Calculated properties

DFT (LDA) run on HfPdCuIn (F4̄3m) finished: atomic volume = 16.0 Å^3/atom
DFT (r2SCAN) run on Cd₂GeTe₄ (I4̄), on the lattice of Hg2GeTe4 finished: lowest zone-center optical phonon frequency (negative if imaginary) = 43.65 cm⁻¹
SCAN run on Pb₅SSe₄ (I4/mmm) finished: atomic volume = 28.5 Å^3/atom
DFT-PBEsol run on LaBiSc2O6 (R3) finished: hole effective mass (harmonic mean over directions) = 9.106 m_0, Hill shear modulus = 64.63 GPa, Hill Young's modulus EH = 165.6 GPa, C11 = 258.7 GPa, C12 = 127.1 GPa
B3LYP run on K₂ZnGeCl₆ (R3) finished: computed band-gap energy = 5.20 eV
DFT (LDA) run on Hf₂MoPt (Fm3̄m) finished: D(E) averaged from about 0.2 eV below to about 0.2 eV above EF = 0.358 states/eV per atom, mean magnitude of the group velocity on the Fermi surface = 4.427 10⁵ m/s
PBEsol+DMFT run on V2AlC MAX phase (P63/mmc) finished: largest local d moment surviving at long times in the paramagnet = 0.116 Bohr magnetons, maximum equal-time d-shell moment = 1.791 Bohr magnetons, mass enhancement factor = 1.214
DFT (r2SCAN) run on Ba2PbF6 (Immm), +1.6% biaxial strain in the (010) plane finished: lowest zone-center optical phonon frequency (negative if imaginary) = -36.43 cm⁻¹
SevenNet-l3i5 (machine-learned potential) run on Ru₃Rh₂Pt (P3m1) finished: lowest zone-center optical phonon frequency (negative if imaginary) = 48.06 cm⁻¹
GFN1-xTB (tight binding) run on SiSn (R3̄m), +1% uniaxial strain along [0001] finished: atomic volume = 26.6 Å^3/atom
PET-MAD-S 1.6 (machine-learned potential) run on SrP₄ (P2₁/c) (remark: without LO-TO splitting) finished: highest phonon wavenumber at q = 0 (without LO–TO splitting) = 474 cm⁻¹
DFT (r2SCAN) run on CsRb₂KH₄ (P4/mmm), -4.5% biaxial strain in the (001) plane, other dimensions held finished: computed min. direct gap = 2.477 eV
optB88-vdW run on Ti6AlSn (P4/mmm) finished: atomic volume = 17.1 Å^3/atom
SCAN run on BaHfBi₂ (R3̄m) finished: D(E) averaged from about 0.2 eV below to about 0.2 eV above EF = 0.217 states/eV per atom, mean magnitude of the group velocity on the Fermi surface = 5.770 10⁵ m/s
DFT-PBEsol run on AlP (P4₂/mnm) finished: enthalpy of formation = -0.50 eV atom⁻¹; vs observed: AlP (F-43m): formation enthalpy -166.5 kJ/mol (single crystal, 298 K)
HSE06+D3 run on AsAt₃ (R3̄), at 1.5 GPa finished: cell parameter a = 7.151 Å, lattice parameter c = 19.88 Å, density = 7.976 g/cm³, avg. NN distance rNN = 2.818 Å, shortest At–neighbor distance in the first coordination shell = 2.818 Å, first-shell At bond distance (max.) = 3.037 Å